Computed values

Calculations on Ba2 Ca1 O6 Os1 (Fm-3m, No. 225) with PBEsol yield a near-Fermi-level density of states (DOS, window half-width ≈ 0.4 eV) of 0.441 states/eV per atom, a spin polarisation near the Fermi level of 41.12 % and a maximum local spin moment of 0.925 μ_B.

With vdW-DF-cx, we obtain for an In5 P4 Sb1(11-20) slab (R3m, No. 160) (6.4 Å film) (remark: doubtful: it includes the strain energy of another functional's geometry) an E<sub>surf</sub> of 0.70 J/m².

With MACE-MPA-0 (machine-learned potential), we obtain for a Cd1 Mg4 O5(010) slab (Immm, No. 71) (6.5 Å film) an E<sub>surf</sub> of 0.63 J/m².

With MACE-MPA-0 (machine-learned potential), we obtain for Ni3 Pd2 Pt1 Si3 (Amm2, No. 38) a lowest optical phonon frequency at Γ (imaginary shown as negative) of 75.56 cm⁻¹.